Computed values

HSE06 with spin–orbit coupling run on CrAg6SiO8 [I4_1/amd, No. 141], p-type conduction finished: maximum power factor divided by relaxation time at 300 K = 4.4 ×10¹⁰ W/(m K² s), maximum power factor divided by relaxation time at 600 K = 10 ×10¹⁰ W/(m K² s), maximum power factor divided by relaxation time at 900 K = 13 ×10¹⁰ W/(m K² s)
r²SCAN run on PdBiSe [P2_13, No. 198] finished: room-temperature resistivity = 50.0 μΩ·cm
r²SCAN run on Ag2NiCr3Se8 [R-3m] finished: root-mean-square displacement of silver along the c axis at 298 K = 0.112 Å, rms vibrational amplitude of silver in a direction perpendicular to c at 298 K = 0.120 Å, root-mean-square displacement of nickel along the c axis at 298 K = 0.094 Å, rms vibrational amplitude of nickel in a direction perpendicular to c at 298 K = 0.092 Å, root-mean-square displacement of chromium along the c axis at 298 K = 0.101 Å, rms vibrational amplitude of chromium in a direction perpendicular to c at 298 K = 0.098 Å
r²SCAN with spin–orbit coupling run on MoNiP8 [P-31c], holes (remark: The undoped crystal's own electrons and holes change the coefficient by 10 μV/K or more up to 10²¹ per cm³ at 300 K, up to 10²¹ at 600 K and up to 10²¹ at 900 K, and the second set's often at heavier doping and lower temperature too. Those values hang on the overlap, and on giving electrons and holes the same relaxation time. r2SCAN can close a real gap. HSE06 gives these bands no gap) finished: maximum power factor divided by relaxation time at 300 K = 7.3 ×10¹⁰ W/(m K² s), maximum power factor divided by relaxation time at 600 K = 21 ×10¹⁰ W/(m K² s), maximum power factor divided by relaxation time at 900 K = 22 ×10¹⁰ W/(m K² s)